Task: estimate the r2SCAN-D4//ωB97X-D3(BJ) result for the gas-phase dissociation BCl3(OMe2) → BCl2(OMe2) + Cl (remark: not checked against measurements).
Answer: bond dissociation energy at 0 K 4.74 eV

Task: estimate the scalar-relativistic LDA result for a single gas-phase pair of neutral Cd and In atoms (lowest electronic state found, head-on collision, by centre-of-mass energy) (remark: not checked against measurements).
Answer: distance of closest approach (at 1000 eV) 0.716 Å and distance of closest approach (at 3000 eV) 0.518 Å

Q: What does optB88-vdW//r2SCAN+rVV10 give for the reaction [C7H17NO2Si]H* + Ru(EtCp)2 → [C7H17NO2Si]Ru(EtCp)* + EtCpH (Ru(EtCp)2 = bis(ethylcyclopentadienyl)ruthenium) at a full inhibitor layer of (3-aminopropyl)triethoxysilane (bound by APTES + H* → SiC7H18NO2* + C2H6O; 1.4 per nm²) on amorphous SiO<sub>2</sub> with 4.1×10¹⁴ OH/cm² (1.45 nm² cell) (remark: not checked against measurements; one patch of a glass that a learned potential made; the slab has a lower form)?
A: The reaction energy (from the separated reactants to the adsorbed products) is 0.94 eV.

Task: estimate the DFT-HSE06 result for Cl on O's site in rutile GeO2 (P42/mnm) (remark: a further charge may be stable; this method missed its lab check).
Answer: highest stable charge 1 e and lowest stable charge 0.00 e

Q: What does rev-vdW-DF2//r2SCAN+rVV10 give for the reaction Si(nPr)Cl3 → SiC3H7Cl2* + Cl* (Si(nPr)Cl3 = trichloro(propyl)silane) on amorphous Al<sub>2</sub>O<sub>3</sub> with 7.2×10¹⁴ OH/cm² (1.11 nm² cell) (remark: r2SCAN+rVV10 missed its lab check on barriers; includes a surface proton's move; one patch of a glass that a learned potential made; the slab has a lower form)?
A: The activation barrier (from the adsorbed state) is 0.40 eV.

Q: What does optB88-vdW//rev-vdW-DF2 give for HBr adsorbed on Al/Sc-terminated Al3Sc(111) (remark: the same calculation in rev-vdW-DF2 missed its lab check on binding energies; some starts fell apart, so it may be short-lived)?
A: The harmonic free energy of adsorption at 10 Pa (200 °C) is 0.57 eV, the harmonic free energy of adsorption at 10 Pa (300 °C) is 0.77 eV and the harmonic free energy of adsorption at 10 Pa (400 °C) is 0.97 eV.

Task: estimate the r2SCAN+rVV10 with HSE06 band edges + a hydrogenic model with r2SCAN's band mass result for the C<sub>Sb</sub> defect in InSb (indium antimonide) (remark: an unsure finite-size correction; spin-orbit coupling matters here, and is left out; this method missed its lab check).
Answer: transition level above valence band (0/-1) 0.02 eV and transition level below conduction band (0/-1) 0.34 eV

Q: What does B2GP-PLYP-D3(BJ)//ωB97X-D3(BJ) give for the gas-phase ion-pair formation e⁻ + IrMe(CO) → IrMe⁻ + CO⁺ + e⁻ (remark: not checked against measurements; spin-contaminated)?
A: The thermochemical threshold energy at 0 K is 15.49 eV.